1. tetragonal ordered Mg0.5Cd0.5S0.75Se0.25 in P4/mmm, No. 123: PBEsol DOS within ~0.4 eV of EF 0.086 states/eV per atom, arithmetic mean of the Voigt and Reuss shear moduli 42.43 GPa, E_VRH 107.9 GPa, elastic tensor component C11 142.1 GPa, elastic tensor component C12 46.50 GPa, elastic tensor component C13 47.16 GPa
2. orthorhombic Sc2IrCrO8 in Cmmm, No. 65, neutral Ir on the Sc site, 24-atom simulation cell: LAK (remark: doubtful) DOS within ~0.4 eV of EF 0.266 states/eV per atom, degree of spin polarisation around EF 49.56 %, total magnetic moment per cell 4.023 Bohr magnetons, maximum site-projected spin moment 2.238 Bohr magnetons
3. monoclinic Mo3Al8 in C2/m, No. 12, substitutional Zn on the Al site (site 4 of 4), substitution level 1/24: r²SCAN+SOC DOS within ~0.4 eV of EF 0.268 states/eV per atom
4. NbMo7 in P4/mmm, V substituting for Mo (site 1 of 4), 1 in 28: r2SCAN DOS within ~0.4 eV of EF 0.489 states/eV per atom